First-principles data

The (010) surface of CaIrSn2 (space group No. 63) was studied in r2SCAN+rVV10, where its surface energy γ equals 0.93 J/m^2.
Within r2SCAN+rVV10, the (101) surface of La3As2O (space group Pnma) is found to have a work function φ of 3.04 eV.